Simulation summary

1. BaYGaS4 [P21/m], holes: HSE06 with spin–orbit coupling Seebeck coefficient at 600 K (doping 1e+18 per cm³) 641 μV/K, Seebeck coefficient at 600 K (doping 1e+19 per cm³) 443 μV/K, Seebeck coefficient at 600 K (doping 1e+20 per cm³) 249 μV/K, Seebeck coefficient at 600 K (doping 1e+21 per cm³) 72 μV/K